First-principles data

Formula & Symmetry & Case & Theory & Remark & Result \\
\hline
tetragonal V$_3$WFe$_2$ & P4/mmm & - & MACE-MPA-0 (machine-learned potential) & - & C44 84.43 GPa; Poisson's ratio from the Hill-averaged bulk and shear moduli 0.349; longitudinal sound speed in the polycrystalline material 6.029 km/s; S-wave velocity of the polycrystalline material 2.904 km/s; θ$_D$ from elastic constants 412.1 K \\
PtNi8 & I4/mmm & - & PET-OMat-S (machine-learned potential) & - & C44 123.0 GPa; Poisson's ratio from the Hill-averaged bulk and shear moduli 0.309; longitudinal sound speed in the polycrystalline material 5.506 km/s; S-wave velocity of the polycrystalline material 2.896 km/s; θ$_D$ from elastic constants 428.5 K \\
rhombohedral Pb$_2$BiI & R-3m & - & DFT-LDA & - & C44 32.59 GPa; Poisson's ratio from the Hill-averaged bulk and shear moduli 0.285; longitudinal sound speed in the polycrystalline material 2.727 km/s; S-wave velocity of the polycrystalline material 1.496 km/s; θ$_D$ from elastic constants 151.8 K \\
AuIn3P2Te2 & P-4m2 & - & N12 & - & C44 30.13 GPa; Poisson's ratio from the Hill-averaged bulk and shear moduli 0.324; longitudinal sound speed in the polycrystalline material 3.747 km/s; S-wave velocity of the polycrystalline material 1.911 km/s; θ$_D$ from elastic constants 208.1 K \\
tetragonal TaIr$_3$Mg$_2$ & P4/mmm & at 5 GPa & PET-MAD-S 1.6 (machine-learned potential) & - & C44 109.6 GPa; Poisson's ratio from the Hill-averaged bulk and shear moduli 0.371 \\
tetragonal Ti$_2$PdRh$_5$ & I4/mmm & - & PET-OMAD-S (machine-learned potential) & - & C44 164.5 GPa; Poisson's ratio from the Hill-averaged bulk and shear moduli 0.269; longitudinal sound speed in the polycrystalline material 6.119 km/s; S-wave velocity of the polycrystalline material 3.438 km/s; θ$_D$ from elastic constants 474.9 K \\
rhombohedral Ga$_4$AlBN$_6$ & R3 & - & PET-OMat-S+D3(BJ) (machine-learned potential) & - & C44 117.1 GPa; Poisson's ratio from the Hill-averaged bulk and shear moduli 0.233; empirically predicted hardness H$_V$ 19.57 GPa; longitudinal sound speed in the polycrystalline material 8.288 km/s; S-wave velocity of the polycrystalline material 4.891 km/s; θ$_D$ from elastic constants 743.1 K \\
In4B3P6Sb & R3m & - & GGA-PBEsol & - & C44 36.80 GPa; Poisson's ratio from the Hill-averaged bulk and shear moduli 0.287; empirically predicted hardness H$_V$ 6.061 GPa; longitudinal sound speed in the polycrystalline material 5.343 km/s; S-wave velocity of the polycrystalline material 2.920 km/s; θ$_D$ from elastic constants 356.3 K \\
cubic LuRu & Pm-3m & on the lattice of ScRu & GGA-PBEsol & - & C44 81.03 GPa; Poisson's ratio from the Hill-averaged bulk and shear moduli 0.330; longitudinal sound speed in the polycrystalline material 4.837 km/s; S-wave velocity of the polycrystalline material 2.439 km/s; θ$_D$ from elastic constants 323.7 K \\
tetragonal Mn$_2$FePt$_2$CoAl$_2$ & P-4m2 & - & PET-OMat-S (machine-learned potential) & - & C44 115.5 GPa; Poisson's ratio from the Hill-averaged bulk and shear moduli 0.321; longitudinal sound speed in the polycrystalline material 5.228 km/s; S-wave velocity of the polycrystalline material 2.684 km/s; θ$_D$ from elastic constants 378.3 K \\
tetragonal CaTa$_7$O$_9$ & P4/mmm & on the lattice of BaTa7O9 & MACE-MPA-0 (machine-learned potential) & - & C44 57.69 GPa; Poisson's ratio from the Hill-averaged bulk and shear moduli 0.330; longitudinal sound speed in the polycrystalline material 5.071 km/s; S-wave velocity of the polycrystalline material 2.553 km/s; θ$_D$ from elastic constants 360.5 K \\
tetragonal YPd$_5$Al$_4$ & P4/mmm & on the lattice of ScPd5Al4 & GGA-PBEsol & - & C44 79.67 GPa; Poisson's ratio from the Hill-averaged bulk and shear moduli 0.359; longitudinal sound speed in the polycrystalline material 5.497 km/s; S-wave velocity of the polycrystalline material 2.576 km/s; θ$_D$ from elastic constants 352.2 K \\
hexagonal indium selenide bromide & P6$_3$mc & - & rev-vdW-DF2 & doubtful: the cell is unstable against strain in DFT & C44 6.08 GPa; Poisson's ratio from the Hill-averaged bulk and shear moduli 0.339 \\
hexagonal SnSSe & P6$_3$mc & - & DFT-LDA & doubtful: it relaxed to a cell whose proportions differ from the given one's by over 8% & C44 20.97 GPa; Poisson's ratio from the Hill-averaged bulk and shear moduli 0.268 \\
rhombohedral Ti$_2$Co$_3$Ga & R-3m & - & MACE-MPA-0 (machine-learned potential) & - & C44 53.72 GPa; Poisson's ratio from the Hill-averaged bulk and shear moduli 0.338; longitudinal sound speed in the polycrystalline material 6.052 km/s; S-wave velocity of the polycrystalline material 2.997 km/s; θ$_D$ from elastic constants 426.4 K \\
tetragonal Na$_2$MgH$_4$ & I4/mmm & - & MACE-MPA-0 (machine-learned potential) & - & C44 22.97 GPa; Poisson's ratio from the Hill-averaged bulk and shear moduli 0.244; longitudinal sound speed in the polycrystalline material 7.078 km/s; S-wave velocity of the polycrystalline material 4.117 km/s; θ$_D$ from elastic constants 586.6 K \\